Calculated properties

DFT-r2SCAN gives the (010) ordered Ta0.5Nb0.5Sb surface (space group Imm2, #44) (11.1 Å slab) (remark: doubtful: it includes the strain energy of another functional's geometry) a specific surface energy of 1.8 J/m². MACE-MPA-0 (machine-learned potential) gives 6R-tantalum diselenide (space group R3m, #160) (remark: doubtful: it includes the strain energy of another functional's geometry) a ΔHf of -0.8 eV atom⁻¹.